Computed values

formula; method; electrical resistivity at 300 K [micro-ohm cm]
A15 IrV₃; r2SCAN meta-GGA; 17.0